A sheet of Ga2SeS [P3m1] (3 layers) was studied in PBE+D3(BJ) (remark: doubtful), where its EA equals 4.07 eV. Within PBEsol, a nanosheet of tungsten disulfide is found to have an EA of 3.95 eV. The (001) surface of baddeleyite-type TiO2 [P21/c] (9.9 Å film) was studied in PBEsol, where its EA equals 4.93 eV. When TiO2 (rutile, P42/mnm) is measured, the electron affinity is 3.9 eV (approximate). A nanosheet of HfPtS4 [P2/m] (3-layer slab) was studied in LDA (remark: doubtful: the cells may differ in a second way, such as a distortion that only some of them made, so their differences needn't come from the stated change), where its EA equals 5.45 eV. Within HSE06@PBE, a sheet of Pt2TeS3 is found to have an EA of 4.22 eV. The (100) surface of low cristobalite (silica) (thickness t = 7.6 Å) was studied in HSE06@PBE, where its EA equals 1.82 eV. In experiments on SiO2 (amorphous), the electron affinity is 0.9 eV (298 K). The (100) surface of Ga2Al3Sb5 [C2] (thickness t = 9.7 Å) was studied in PBEsol, where its EA equals 4.11 eV. Within HSE06@PBE, the (11-20) surface of PbSnO2 [R3m] (thickness t = 5.7 Å) is found to have an EA of 3.14 eV. The (010) surface of TiSnO4 [Cmmm] (10.1 Å film) was studied in rev-vdW-DF2, where its EA equals 5.88 eV. Within LDA, the (100) surface of GeSc2S4 [I-4m2] (thickness t = 7.8 Å) is found to have an EA of 4.30 eV. The (010) surface of Ge2BiSbTe5 [Cm] (thickness t = 6.1 Å) was studied in PBEsol, where its EA equals 3.79 eV. A sheet of SnBiSbTe4 [R3m] (1 layer) was studied in HSE06 (remark: doubtful), where its EA equals 4.21 eV. The (110) surface of SnSi3 [C2/m] (11.6 Å film with H-terminated surfaces) was studied in r²SCAN, where its EA equals 3.57 eV. Within PBEsol, the (11-20) surface of Si3CGe2 [P3m1] (thickness t = 3.6 Å) is found to have an EA of 4.41 eV. Within PBE, the (110) surface of tantalum pentoxide [Cmmm] (thickness t = 11.1 Å) is found to have an EA of 4.10 eV. In the lab, Ta2O5 (phase not stated) shows an electron affinity of 3.3 eV. The (0001) surface of beta-germanium nitride (thickness t = 4.6 Å) was studied in PBE, where its EA equals 5.59 eV. The (0001) surface of hexagonal lanthanum chloride (thickness t = 8.6 Å) was studied in HSE06, where its EA equals 2.03 eV. Within PBEsol, a nanosheet of Pb4I7Br is found to have an EA of 3.82 eV. Within PBE+D3(BJ), a nanosheet of WMoS4 [C2/m] (1 ML) is found to have an EA of 3.98 eV. Within PBE, a nanosheet of SnPtS2Se2 [C2/m] (1 ML) is found to have an EA of 4.67 eV. Within AM05, the (100) surface of ScGaN2 [Pmn2_1] (thickness t = 10.0 Å) is found to have an EA of 1.61 eV. Within PBEsol, the (11-20) surface of Sn2CGe [R3m] (thickness t = 3.9 Å) is found to have an EA of 4.08 eV. The (001) surface of diamond cubic Si [Fd-3m] (10.9 Å film, hydrogen-capped) was studied in WC, where its EA equals 3.88 eV. The (0001) surface of β-silicon nitride (thickness t = 5.9 Å) was studied in LDA, where its EA equals 4.23 eV. In the lab, Si3N4 (amorphous) shows an electron affinity of 2.1 eV.